Simulation summary

Crystal & Space group & Theory & Remark & Formation energy from the elements [eV per atom] \\
\hline
CsH4Rb3 & Pm-3m & DFT (PBE) & doubtful: it includes the strain energy of another functional's geometry & -0.1 \\
Ag9Ga2Sn & P-3m1 & r2SCAN meta-GGA & - & 0.0 \\